Relaxed structures from a DFT study of Ca on Ga's site next to Sn on Ga's site in GaN (P63mc)

They can include metastable forms and reference structures, such as a clean host or a free molecule. Learned potentials proposed many of the starting structures, and made any amorphous part.

A periodic cell (CaGa148N150Sn, charge +1, net moment 1 μB), relaxed in HSE06:
300
Lattice="15.9242 0 0 -7.9621 13.7908 0 0 0 15.534" pbc="T T T"
Ga 3.176 1.847 0.003
Ga 12.742 1.84 0.003
Ga 6.366 1.852 0.001
Ga 9.558 1.851 0.001
Ga -1.594 4.587 -0.001
Ga 1.596 4.582 0.002
Ga 4.777 4.596 0
Ga 7.959 4.598 -0.001
Ga 11.14 4.587 -0.001
Ga -3.206 7.305 0.004
Ga 0.019 7.306 0.024
Ga 3.188 7.34 0.009
Ga 9.544 7.349 0
Ga 6.369 7.351 0
Ga -4.834 10.119 0.006
Ga 1.646 10.12 0.048
Ga 4.797 10.118 0.013
Ga 7.952 10.116 0.003
Ga -3.222 12.917 0.008
Ga 0.021 12.918 0.016
Ga 3.199 12.883 0.012
Ga 6.373 12.876 -0.001
N -0.001 1.838 1.948
N -6.37 12.871 1.949
N 6.37 12.873 1.95
N 3.183 1.838 1.954
N 6.369 1.839 1.952
N 9.554 1.84 1.951
N 12.74 1.838 1.952
N -1.594 4.595 1.953
N 1.593 4.593 1.954
N 4.777 4.597 1.951
N 7.961 4.597 1.951
N 11.145 4.596 1.951
N 0.001 7.341 1.979
N -3.185 7.356 1.955
N 3.183 7.356 1.96
N 6.369 7.355 1.951
N 9.553 7.355 1.951
N -4.78 10.113 1.954
N -1.603 10.12 2.048
N 1.61 10.123 1.989
N 4.782 10.115 1.959
N 7.961 10.115 1.953
N -3.186 12.873 1.956
N 0 12.871 1.961
N 3.186 12.874 1.958
Ga 1.589 0.92 2.588
Ga 4.774 0.929 2.594
Ga 7.963 0.931 2.594
Ga 11.149 0.926 2.591
Ga 14.333 0.921 2.588
Ga -0.001 3.674 2.588
Ga 3.186 3.677 2.59
Ga 6.369 3.681 2.589
Ga 9.553 3.68 2.59
Ga 12.738 3.677 2.588
Ga -1.594 6.427 2.603
Ga 1.597 6.424 2.603
Ga 4.78 6.433 2.589
Ga 7.96 6.434 2.588
Ga 11.14 6.43 2.591
Ga -3.219 9.176 2.632
Ga 0.031 9.174 2.619
Ga 3.2 9.191 2.61
Ga 6.374 9.191 2.592
Ga 9.546 9.191 2.592
Ga -4.784 11.955 2.595
Ga -1.597 11.988 2.634
Ga 1.599 11.961 2.613
Ga 4.782 11.955 2.592
Ga 7.961 11.954 2.589
N 1.592 0.919 4.539
N 4.777 0.92 4.542
N 7.962 0.923 4.541
N 11.147 0.923 4.54
N 14.332 0.92 4.539
N 0 3.676 4.537
N 3.186 3.677 4.539
N 6.37 3.678 4.539
N 9.553 3.679 4.54
N 12.738 3.678 4.538
N 4.781 6.434 4.538
N 7.962 6.436 4.539
N 11.145 6.435 4.539
N 6.373 9.193 4.54
N 9.555 9.194 4.541
N -4.778 11.953 4.543
N 4.78 11.954 4.54
N 7.963 11.953 4.539
N -1.593 6.436 4.552
N 1.593 6.434 4.552
N -3.188 9.193 4.565
N 0.004 9.193 4.561
N 3.188 9.195 4.557
N -1.594 11.957 4.567
N 1.593 11.955 4.56
Ga 0 1.839 5.176
Ga 3.182 1.84 5.176
Ga 6.368 1.843 5.178
Ga 9.556 1.843 5.177
Ga 12.741 1.841 5.175
Ga -1.593 4.591 5.175
Ga 1.592 4.591 5.176
Ga 4.778 4.596 5.176
Ga 7.962 4.598 5.176
Ga 11.146 4.596 5.176
Ga -3.19 7.347 5.186
Ga 3.191 7.349 5.175
Ga 0.001 7.352 5.193
Ga 6.371 7.354 5.176
Ga 9.553 7.354 5.177
Ga -4.785 10.117 5.187
Ga -1.59 10.111 5.195
Ga 1.595 10.113 5.194
Ga 4.786 10.117 5.175
Ga 7.963 10.115 5.176
Ga -6.372 12.874 5.177
Ga -3.193 12.878 5.187
Ga 0.001 12.883 5.186
Ga 3.193 12.879 5.175
Ga 6.373 12.875 5.176
N 0 1.839 7.127
N 3.183 1.839 7.125
N 6.369 1.842 7.128
N 9.554 1.841 7.128
N 12.742 1.841 7.125
N -1.592 4.591 7.123
N 1.592 4.591 7.124
N 4.778 4.597 7.127
N 7.962 4.598 7.128
N 11.146 4.597 7.127
N 3.192 7.349 7.121
N -3.191 7.353 7.129
N 0 7.359 7.149
N 6.371 7.355 7.127
N 9.553 7.355 7.127
N -4.781 10.116 7.132
N 4.788 10.119 7.124
N 7.964 10.116 7.126
N -6.37 12.873 7.128
N -3.189 12.875 7.133
N -0.003 12.881 7.13
N 3.194 12.879 7.124
N 6.373 12.874 7.128
N -1.588 10.111 7.152
N 1.591 10.113 7.156
Ga 3.205 9.184 7.737
Ga 1.597 11.974 7.738
Ga 1.592 0.921 7.763
Ga 4.775 0.926 7.762
Ga 7.961 0.93 7.765
Ga 11.15 0.928 7.759
Ga 14.333 0.922 7.762
Ga -0.001 3.676 7.764
Ga 3.186 3.676 7.761
Ga 6.37 3.68 7.763
Ga 9.554 3.681 7.763
Ga 12.738 3.678 7.762
Ga -1.602 6.426 7.754
Ga 1.602 6.427 7.753
Ga 4.782 6.432 7.764
Ga 7.962 6.435 7.763
Ga 11.142 6.433 7.765
Ga -3.194 9.189 7.762
Ga -0.003 9.19 7.799
Ga 6.377 9.192 7.759
Ga 9.551 9.192 7.762
Ga -4.782 11.955 7.766
Ga -1.595 11.961 7.762
Ga 4.783 11.956 7.76
Ga 7.963 11.954 7.763
N 1.591 0.92 9.716
N 4.776 0.929 9.712
N 7.962 0.929 9.718
N 11.148 0.93 9.712
N 14.331 0.921 9.715
N -0.001 3.678 9.717
N 3.19 3.674 9.711
N 6.37 3.68 9.715
N 9.552 3.68 9.715
N 12.734 3.676 9.712
N -1.613 6.42 9.694
N 1.614 6.42 9.695
N 4.781 6.434 9.718
N 7.961 6.435 9.716
N 11.139 6.432 9.717
N -3.202 9.186 9.708
N 3.22 9.183 9.689
N 6.378 9.19 9.711
N 9.548 9.19 9.712
N -4.781 11.954 9.717
N -1.595 11.974 9.709
N 1.601 11.989 9.689
N 4.78 11.955 9.715
N 7.962 11.953 9.716
N 0.009 9.197 9.808
Ga 1.653 10.148 10.222
Ga 3.182 1.841 10.35
Ga 6.366 1.845 10.349
Ga 9.555 1.846 10.349
Ga 12.742 1.844 10.349
Ga 4.777 4.594 10.349
Ga 7.961 4.598 10.349
Ga -3.189 7.346 10.344
Ga -0.001 7.275 10.336
Ga 3.188 7.347 10.343
Ga 6.372 7.353 10.35
Ga -4.794 10.115 10.346
Ga 4.8 10.116 10.337
Ga 7.964 10.115 10.347
Ga -3.198 12.888 10.345
Ga 0 12.884 10.337
Ga 3.199 12.892 10.339
Ga 6.375 12.877 10.35
Ga 0 1.84 10.352
Ga -1.599 4.587 10.355
Ga 1.598 4.585 10.352
Ga 11.145 4.595 10.35
Ga 9.551 7.353 10.351
Ga -1.649 10.145 10.355
Ga -6.373 12.875 10.352
N -0.003 7.095 12.23
N 1.964 10.33 12.176
N -0.002 1.832 12.304
N 3.179 1.838 12.302
N 6.366 1.845 12.305
N 9.553 1.842 12.305
N 12.74 1.834 12.302
N -1.619 4.548 12.306
N 1.615 4.543 12.302
N 4.778 4.594 12.304
N 7.959 4.597 12.304
N 11.139 4.591 12.305
N -3.192 7.343 12.301
N 3.176 7.353 12.306
N 6.366 7.353 12.306
N 9.546 7.352 12.306
N -4.839 10.12 12.298
N 4.826 10.128 12.295
N 7.956 10.119 12.301
N -1.788 10.226 12.273
N -6.378 12.876 12.306
N -3.225 12.923 12.298
N 0.001 12.877 12.301
N 3.219 12.909 12.299
N 6.376 12.876 12.304
Ca 0.114 9.211 12.752
Ga 1.59 0.921 12.939
Ga 4.763 0.946 12.941
Ga 7.955 0.941 12.938
Ga 14.334 0.922 12.94
Ga 11.155 0.952 12.947
Ga -0.003 3.669 12.935
Ga 3.195 3.66 12.945
Ga 6.37 3.683 12.941
Ga 9.548 3.682 12.94
Ga 12.725 3.664 12.945
Ga -1.604 6.385 12.933
Ga 1.593 6.366 12.938
Ga 4.781 6.422 12.942
Ga 7.959 6.43 12.941
Ga 11.137 6.428 12.935
Ga -3.252 9.193 12.887
Ga 6.399 9.185 12.946
Ga 9.529 9.188 12.94
Ga -4.79 11.957 12.931
Ga -1.644 12.009 12.892
Ga 4.797 11.965 12.945
Ga 7.963 11.955 12.94
Ga 3.314 9.157 12.973
Ga 1.624 12.078 12.973
N 1.592 0.92 14.895
N 4.772 0.941 14.897
N 7.964 0.937 14.893
N 11.145 0.923 14.898
N 14.33 0.92 14.894
N -0.001 3.676 14.893
N 3.189 3.676 14.898
N 6.369 3.682 14.894
N 9.549 3.679 14.893
N 12.733 3.674 14.899
N -1.596 6.433 14.9
N 1.606 6.417 14.897
N 4.778 6.434 14.895
N 7.957 6.433 14.894
N 11.131 6.423 14.892
N -3.268 9.15 14.87
N 3.207 9.189 14.904
N 6.37 9.191 14.896
N 9.532 9.187 14.895
N -4.777 11.951 14.895
N -1.598 12.045 14.872
N 1.592 11.958 14.907
N 4.777 11.952 14.897
N 7.96 11.951 14.895
N 0.09 9.153 15.017
Ga -0.002 1.839 15.53
Sn -1.594 10.11 15.528
Ga -6.378 12.877 15.531

A periodic cell (CaGa148N150Sn), relaxed in HSE06:
300
Lattice="15.9242 0 0 -7.9621 13.7908 0 0 0 15.534" pbc="T T T"
Ga 9.533 1.843 -0.001
Ga -3.2 7.371 -0.001
Ga 3.199 7.373 0.001
Ga 4.768 10.091 0.001
N 3.269 1.882 1.926
N 4.791 4.61 1.949
N -0.001 7.356 1.949
N 7.958 10.094 1.949
N -6.365 12.776 1.926
N 3.183 12.871 1.949
N 6.391 1.846 1.953
N 9.549 1.843 1.955
N 12.716 1.841 1.95
N -1.607 4.615 1.95
N 1.595 4.601 1.954
N 7.965 4.6 1.951
N 11.144 4.598 1.95
N -3.192 7.357 1.955
N 3.19 7.358 1.957
N 6.373 7.353 1.95
N 9.553 7.351 1.951
N -4.773 10.09 1.953
N -1.594 10.112 1.951
N 1.593 10.113 1.951
N 4.777 10.106 1.957
N -3.187 12.872 1.951
N 0 12.873 1.951
N 6.367 12.866 1.955
N -0.079 1.884 2.126
Sn 1.6 0.915 2.594
Ga 4.834 0.914 2.594
Ga 7.973 0.918 2.592
Ga 11.134 0.919 2.587
Ga 14.274 0.91 2.623
Ga -0.021 3.732 2.623
Ga 3.203 3.727 2.591
Ga 6.379 3.684 2.589
Ga 9.555 3.68 2.587
Ga 12.735 3.679 2.583
Ga -1.599 6.447 2.587
Ga 1.593 6.446 2.587
Ga 4.783 6.445 2.588
Ga 7.963 6.435 2.588
Ga 11.145 6.433 2.587
Ga -3.178 9.184 2.592
Ga 0.001 9.194 2.584
Ga 3.182 9.195 2.591
Ga 6.364 9.184 2.588
Ga 9.553 9.182 2.589
Ga -4.745 11.905 2.595
Ga -1.585 11.947 2.585
Ga 4.768 11.945 2.587
Ga 7.928 11.911 2.591
Ga 1.593 11.95 2.584
N 4.78 0.919 4.544
N 7.961 0.917 4.543
N 11.14 0.918 4.542
N 3.184 3.677 4.545
N 6.37 3.678 4.542
N 9.553 3.678 4.54
N 12.739 3.677 4.543
N -1.595 6.442 4.542
N 1.594 6.439 4.542
N 4.778 6.437 4.541
N 7.961 6.436 4.541
N 11.145 6.436 4.54
N -3.184 9.195 4.543
N -0.001 9.196 4.538
N 3.183 9.195 4.543
N 6.368 9.192 4.541
N 9.554 9.193 4.542
N -4.776 11.949 4.545
N 4.775 11.949 4.542
N -1.594 11.952 4.539
N 1.59 11.951 4.538
N 7.962 11.953 4.545
N 1.608 0.91 4.647
N 14.312 0.909 4.577
N -0.001 3.7 4.577
Ga 6.378 1.842 5.182
Ga 9.552 1.84 5.178
Ga 12.724 1.841 5.192
Ga -0.035 1.858 5.199
Ga 3.219 1.856 5.224
Ga -1.602 4.609 5.192
Ga 1.594 4.608 5.195
Ga 4.783 4.603 5.18
Ga 7.964 4.598 5.178
Ga 11.145 4.598 5.174
Ga -3.188 7.356 5.178
Ga -0.001 7.358 5.176
Ga 3.185 7.358 5.177
Ga 6.37 7.354 5.179
Ga 9.554 7.352 5.178
Ga -4.776 10.104 5.182
Ga -1.591 10.113 5.177
Ga 1.591 10.114 5.177
Ga 4.775 10.111 5.177
Ga 7.959 10.105 5.18
Ga -6.368 12.832 5.224
Ga -3.18 12.868 5.184
Ga 0.001 12.869 5.177
Ga 3.181 12.87 5.176
Ga 6.361 12.864 5.195
N -0.004 1.84 7.144
N 6.37 1.839 7.131
N 9.552 1.84 7.128
N 12.735 1.839 7.141
N -1.595 4.6 7.141
N 1.594 4.598 7.143
N 4.779 4.598 7.129
N 7.961 4.598 7.129
N 11.143 4.599 7.125
N -3.188 7.356 7.128
N -0.001 7.358 7.126
N 3.186 7.356 7.128
N 6.37 7.355 7.13
N 9.553 7.355 7.129
N -4.778 10.112 7.131
N -1.593 10.114 7.129
N 1.591 10.113 7.128
N 4.777 10.111 7.128
N 7.961 10.11 7.129
N -3.185 12.871 7.132
N -0.001 12.871 7.129
N 3.182 12.87 7.126
N 6.369 12.868 7.143
N 3.19 1.841 7.156
N -6.369 12.865 7.156
Ga 1.587 0.922 7.783
Ga 4.785 0.916 7.778
Ga 7.963 0.918 7.766
Ga 11.141 0.917 7.766
Ga 14.329 0.92 7.781
Ga -0.003 3.679 7.781
Ga 3.19 3.686 7.777
Ga 6.371 3.679 7.767
Ga 9.554 3.678 7.765
Ga 12.733 3.681 7.766
Ga -1.593 6.442 7.766
Ga 1.592 6.443 7.766
Ga 4.777 6.438 7.767
Ga 7.962 6.435 7.767
Ga 11.145 6.435 7.765
Ga -3.184 9.193 7.766
Ga 0 9.195 7.767
Ga 3.183 9.194 7.765
Ga 6.367 9.192 7.767
Ga 9.553 9.191 7.767
Ga -4.771 11.946 7.778
Ga 4.771 11.949 7.766
Ga 7.957 11.943 7.777
Ga -1.59 11.95 7.768
Ga 1.591 11.951 7.767
N 1.588 0.922 9.735
N 4.782 0.916 9.722
N 7.962 0.918 9.715
N 11.14 0.915 9.712
N 14.333 0.921 9.733
N -0.001 3.675 9.733
N 3.191 3.681 9.718
N 6.371 3.678 9.717
N 9.553 3.678 9.716
N 12.731 3.682 9.708
N -1.593 6.444 9.712
N 1.592 6.444 9.712
N 4.777 6.437 9.717
N 7.962 6.436 9.717
N 11.145 6.436 9.716
N -3.184 9.194 9.715
N 0 9.195 9.717
N 3.183 9.194 9.715
N 6.369 9.193 9.717
N 9.554 9.192 9.717
N -4.773 11.949 9.722
N 4.77 11.948 9.712
N 7.962 11.944 9.718
N -1.591 11.951 9.718
N 1.591 11.951 9.717
Ga 12.728 1.844 10.342
Ga -1.603 4.604 10.342
Ga 1.598 4.605 10.344
Ga 6.365 12.861 10.344
Ga -0.003 1.84 10.399
Ga 3.191 1.842 10.352
Ga 6.374 1.84 10.354
Ga 9.553 1.839 10.352
Ga 4.781 4.6 10.357
Ga 7.963 4.597 10.354
Ga 11.144 4.598 10.356
Ga -3.187 7.356 10.353
Ga -0.001 7.356 10.356
Ga 3.185 7.357 10.353
Ga 6.369 7.355 10.354
Ga 9.554 7.354 10.354
Ga -4.777 10.108 10.354
Ga -1.592 10.112 10.355
Ga 1.592 10.113 10.354
Ga 4.775 10.111 10.353
Ga 7.961 10.108 10.357
Ga -6.37 12.864 10.352
Ga -3.182 12.869 10.358
Ga 0.001 12.871 10.355
Ga 3.183 12.871 10.356
N 3.206 1.847 12.294
N 6.378 1.843 12.302
N 9.548 1.842 12.301
N 12.711 1.851 12.278
N -1.617 4.615 12.278
N 1.614 4.616 12.279
N 4.784 4.601 12.307
N 7.962 4.598 12.306
N 11.141 4.6 12.307
N -3.191 7.359 12.301
N 0 7.356 12.307
N 3.19 7.36 12.302
N 6.371 7.354 12.305
N 9.553 7.354 12.306
N -4.777 10.104 12.302
N -1.593 10.113 12.306
N 1.592 10.113 12.306
N 4.775 10.106 12.302
N 7.962 10.104 12.307
N -6.367 12.848 12.294
N 6.363 12.842 12.279
N -3.181 12.869 12.308
N 0 12.871 12.306
N 3.183 12.871 12.307
N -0.003 1.84 12.377
Ga 1.637 0.893 12.938
Ga 4.792 0.919 12.936
Ga 7.964 0.919 12.941
Ga 11.137 0.921 12.944
Ga 14.271 0.886 12.92
Ga -0.002 3.747 12.92
Ga 3.185 3.685 12.932
Ga 6.373 3.679 12.942
Ga 9.553 3.678 12.942
Ga 12.738 3.678 12.938
Ga -1.599 6.443 12.944
Ga 1.598 6.444 12.946
Ga 4.778 6.439 12.941
Ga 7.962 6.435 12.94
Ga 11.146 6.436 12.942
Ga -3.184 9.191 12.941
Ga 0 9.194 12.943
Ga 3.185 9.194 12.942
Ga 6.366 9.191 12.941
Ga 9.555 9.19 12.942
Ga -4.77 11.939 12.936
Ga -1.589 11.949 12.944
Ga 4.772 11.943 12.946
Ga 7.955 11.947 12.932
Ga 1.592 11.951 12.943
N 1.821 0.787 14.845
N 14.072 0.771 14.801
N -0.002 3.976 14.801
N 4.846 0.912 14.888
N 7.963 0.916 14.892
N 11.08 0.914 14.892
N 3.188 3.688 14.891
N 6.375 3.682 14.897
N 9.55 3.681 14.896
N 12.739 3.677 14.896
N 4.783 6.44 14.896
N 7.962 6.436 14.894
N 11.141 6.437 14.896
N -1.621 6.495 14.892
N 1.621 6.493 14.895
N -3.182 9.194 14.892
N 0 9.202 14.895
N 3.182 9.195 14.894
N 6.368 9.186 14.896
N 9.553 9.187 14.897
N -4.737 11.895 14.888
N -1.585 11.947 14.897
N 1.585 11.947 14.895
N 4.741 11.898 14.895
N 7.954 11.943 14.891
Ca -0.04 1.861 15.396
Ga 3.258 1.833 15.472
Ga 6.398 1.845 15.53
Ga 12.679 1.817 15.516
Ga 4.782 4.604 15.524
Ga 7.965 4.602 15.53
Ga 11.148 4.596 15.528
Ga -1.604 4.66 15.516
Ga 1.598 4.657 15.516
Ga 9.551 7.35 15.53
Ga -0.001 7.362 15.522
Ga 6.374 7.352 15.529
Ga -4.768 10.085 15.53
Ga -1.591 10.111 15.528
Ga 1.592 10.113 15.528
Ga 7.958 10.105 15.524
Ga -6.329 12.81 15.472
Ga 6.32 12.836 15.516
Ga -3.176 12.866 15.519
Ga 0.002 12.871 15.528
Ga 3.178 12.868 15.522

A periodic cell (CaGa148N150Sn, charge +1, net moment 1 μB), relaxed in DD-r2SCAN (18.4% exact exchange):
300
Lattice="15.8551 0 0 -7.9275 13.7309 0 0 0 15.4707" pbc="T T T"
Ga 3.161 1.839 0.006
Ga 6.338 1.843 0.004
Ga 9.516 1.842 0.004
Ga 12.686 1.831 0.005
Ga -1.588 4.566 0.002
Ga 1.588 4.561 0.005
Ga 4.756 4.575 0.002
Ga 7.924 4.577 0.002
Ga 11.09 4.566 0.002
Ga -3.194 7.271 0.006
Ga 0.019 7.273 0.026
Ga 3.173 7.307 0.012
Ga 6.34 7.319 0.002
Ga 9.501 7.316 0.002
Ga -4.815 10.074 0.008
Ga 4.776 10.074 0.016
Ga 7.917 10.071 0.006
Ga -6.351 12.82 -0.001
Ga 3.185 12.826 0.015
Ga 6.345 12.82 0.001
Ga -3.209 12.862 0.011
Ga 0.02 12.862 0.019
Ga 1.639 10.075 0.051
N -0.002 1.829 1.942
N 3.168 1.829 1.948
N 6.341 1.831 1.946
N 9.512 1.831 1.945
N 12.684 1.829 1.946
N -1.588 4.575 1.947
N 1.585 4.572 1.948
N 4.756 4.576 1.945
N 7.926 4.576 1.945
N 11.096 4.575 1.945
N -3.172 7.323 1.949
N 6.341 7.323 1.945
N 9.511 7.322 1.945
N -4.76 10.069 1.948
N 7.926 10.07 1.947
N -6.343 12.814 1.943
N -3.173 12.817 1.95
N 6.342 12.816 1.944
N 0 7.308 1.972
N 3.169 7.324 1.954
N -1.596 10.075 2.044
N 1.602 10.079 1.984
N 4.76 10.07 1.953
N -0.001 12.814 1.956
N 3.171 12.817 1.953
Ga 1.582 0.915 2.58
Ga 4.752 0.924 2.586
Ga 7.928 0.926 2.586
Ga 11.099 0.921 2.583
Ga 14.27 0.916 2.58
Ga -0.002 3.657 2.579
Ga 3.171 3.66 2.582
Ga 6.341 3.664 2.581
Ga 9.51 3.663 2.582
Ga 12.682 3.66 2.58
Ga -1.588 6.398 2.595
Ga 1.589 6.395 2.595
Ga 4.759 6.404 2.581
Ga 7.925 6.405 2.58
Ga 11.091 6.401 2.583
Ga -3.206 9.136 2.625
Ga 0.03 9.133 2.612
Ga 9.504 9.15 2.584
Ga 3.185 9.15 2.602
Ga 6.346 9.15 2.584
Ga -4.764 11.902 2.587
Ga -1.591 11.935 2.627
Ga 1.592 11.908 2.605
Ga 4.761 11.903 2.584
Ga 7.926 11.901 2.581
N 1.584 0.915 4.522
N 4.756 0.916 4.525
N 7.927 0.919 4.525
N 11.098 0.918 4.523
N 14.269 0.916 4.522
N -0.001 3.659 4.521
N 3.172 3.661 4.523
N 6.342 3.662 4.523
N 9.511 3.662 4.523
N 12.682 3.662 4.521
N -1.587 6.408 4.536
N 1.585 6.405 4.536
N 4.759 6.405 4.521
N 7.927 6.407 4.522
N 11.096 6.406 4.523
N -3.175 9.152 4.55
N 0.003 9.152 4.546
N 3.173 9.154 4.542
N 6.344 9.152 4.524
N 9.512 9.153 4.524
N -4.758 11.9 4.526
N 1.585 11.902 4.544
N 4.759 11.902 4.524
N 7.927 11.9 4.522
N -1.588 11.904 4.551
Ga -0.001 1.83 5.158
Ga 3.168 1.831 5.157
Ga 6.34 1.834 5.159
Ga 9.513 1.834 5.158
Ga 12.685 1.832 5.156
Ga -1.586 4.571 5.156
Ga 1.584 4.57 5.157
Ga 4.756 4.576 5.157
Ga 7.926 4.577 5.158
Ga 11.097 4.575 5.157
Ga -3.177 7.314 5.167
Ga 0 7.319 5.175
Ga 3.176 7.316 5.157
Ga 6.343 7.321 5.157
Ga 9.51 7.321 5.158
Ga -4.765 10.072 5.168
Ga -1.583 10.066 5.177
Ga 1.587 10.069 5.177
Ga 4.765 10.072 5.157
Ga 7.927 10.071 5.157
Ga -6.345 12.818 5.159
Ga -3.18 12.821 5.169
Ga 0.001 12.826 5.168
Ga 3.179 12.822 5.157
Ga 6.345 12.818 5.158
N 0 1.83 7.1
N 3.169 1.83 7.098
N 6.34 1.833 7.101
N 9.512 1.833 7.101
N 12.686 1.832 7.098
N -1.586 4.571 7.096
N 1.584 4.57 7.097
N 4.756 4.576 7.1
N 7.926 4.577 7.1
N 11.097 4.576 7.1
N -3.178 7.32 7.102
N -0.001 7.327 7.123
N 3.177 7.316 7.094
N 6.342 7.322 7.1
N 9.511 7.322 7.1
N -4.761 10.072 7.105
N -1.582 10.067 7.126
N 1.583 10.068 7.13
N 4.766 10.074 7.097
N 7.929 10.071 7.099
N -6.343 12.817 7.101
N -3.176 12.818 7.106
N -0.004 12.825 7.103
N 3.18 12.823 7.097
N 6.344 12.818 7.101
Ga 1.584 0.916 7.734
Ga 4.754 0.921 7.733
Ga 7.926 0.925 7.736
Ga 11.101 0.924 7.73
Ga 14.27 0.918 7.733
Ga -0.001 3.66 7.736
Ga 3.171 3.659 7.732
Ga 6.341 3.663 7.734
Ga 9.512 3.664 7.734
Ga 12.683 3.661 7.732
Ga -1.596 6.398 7.725
Ga 1.594 6.398 7.724
Ga 4.761 6.403 7.735
Ga 7.927 6.406 7.734
Ga 11.093 6.404 7.736
Ga -3.181 9.149 7.733
Ga 3.192 9.144 7.708
Ga 6.349 9.152 7.73
Ga 9.509 9.151 7.733
Ga -4.762 11.902 7.737
Ga -1.589 11.909 7.733
Ga 1.589 11.922 7.709
Ga 4.762 11.904 7.731
Ga 7.928 11.901 7.734
Ga -0.004 9.149 7.771
N 1.584 0.916 9.678
N 4.754 0.925 9.674
N 7.927 0.924 9.681
N 11.099 0.926 9.674
N 14.269 0.916 9.678
N -0.002 3.662 9.679
N 3.175 3.658 9.673
N 6.342 3.663 9.678
N 9.51 3.663 9.678
N 12.678 3.659 9.674
N -1.607 6.391 9.656
N 1.607 6.391 9.657
N 4.76 6.405 9.68
N 7.925 6.406 9.678
N 11.09 6.403 9.679
N -3.19 9.145 9.671
N 3.206 9.142 9.651
N 6.35 9.15 9.673
N 9.505 9.149 9.674
N -4.761 11.901 9.68
N -1.589 11.921 9.672
N 1.594 11.937 9.651
N 4.759 11.902 9.678
N 7.927 11.9 9.678
N 0.008 9.156 9.772
Ga 1.645 10.104 10.177
Ga -0.001 1.831 10.312
Ga 3.167 1.832 10.31
Ga 6.337 1.836 10.309
Ga 9.513 1.837 10.31
Ga 12.686 1.835 10.309
Ga -1.593 4.567 10.316
Ga 1.591 4.564 10.312
Ga 4.755 4.573 10.31
Ga 7.926 4.577 10.31
Ga 11.096 4.574 10.311
Ga -0.002 7.241 10.297
Ga -3.177 7.313 10.305
Ga 3.173 7.314 10.303
Ga 6.344 7.32 10.31
Ga 9.508 7.321 10.311
Ga -4.774 10.07 10.307
Ga -1.644 10.1 10.316
Ga 4.779 10.072 10.298
Ga 7.929 10.07 10.308
Ga -6.346 12.819 10.313
Ga -3.185 12.831 10.305
Ga -0.001 12.827 10.297
Ga 3.185 12.836 10.3
Ga 6.347 12.82 10.311
N 1.961 10.288 12.126
N -0.003 7.06 12.182
N 4.805 10.082 12.248
N -1.784 10.182 12.226
N -3.212 12.867 12.249
N -0.002 1.823 12.256
N 3.164 1.83 12.253
N 6.337 1.837 12.257
N 9.511 1.833 12.257
N 12.685 1.826 12.254
N -1.613 4.527 12.258
N 1.608 4.522 12.254
N 4.756 4.573 12.256
N 7.923 4.576 12.255
N 11.09 4.57 12.257
N -3.18 7.31 12.253
N 3.161 7.321 12.258
N 6.338 7.321 12.258
N 9.503 7.319 12.258
N -4.819 10.075 12.25
N 7.921 10.074 12.252
N -6.351 12.819 12.258
N 0 12.821 12.253
N 6.347 12.82 12.256
N 3.204 12.853 12.251
Ca 0.118 9.173 12.697
Ga -3.24 9.15 12.837
Ga -1.638 11.958 12.843
Ga 1.582 0.917 12.889
Ga 4.742 0.942 12.891
Ga 7.92 0.937 12.888
Ga 11.107 0.947 12.897
Ga 14.271 0.918 12.89
Ga 3.18 3.643 12.895
Ga 12.669 3.647 12.895
Ga -0.004 3.652 12.884
Ga 6.342 3.666 12.891
Ga 9.506 3.665 12.89
Ga 1.586 6.337 12.888
Ga -1.599 6.357 12.884
Ga 4.759 6.393 12.892
Ga 7.923 6.401 12.891
Ga 11.088 6.398 12.885
Ga 3.304 9.114 12.924
Ga 6.371 9.145 12.895
Ga 9.486 9.147 12.89
Ga -4.77 11.904 12.881
Ga 4.776 11.912 12.894
Ga 7.927 11.902 12.89
Ga 1.617 12.03 12.924
N 1.584 0.915 14.836
N 4.75 0.937 14.838
N 7.929 0.933 14.834
N 11.096 0.918 14.84
N 14.267 0.915 14.835
N -0.002 3.659 14.835
N 3.175 3.659 14.84
N 6.341 3.665 14.836
N 9.507 3.662 14.835
N 12.677 3.657 14.841
N -1.59 6.404 14.842
N 1.599 6.387 14.839
N 4.756 6.406 14.836
N 7.921 6.404 14.835
N 11.081 6.393 14.833
N -3.258 9.108 14.811
N 3.193 9.148 14.846
N 9.489 9.146 14.837
N 6.342 9.15 14.837
N -4.757 11.898 14.836
N 1.584 11.905 14.849
N 4.755 11.899 14.838
N 7.925 11.898 14.836
N -1.592 11.995 14.813
N 0.092 9.111 14.958
Ga -0.003 1.83 15.469
Sn -1.588 10.065 15.465
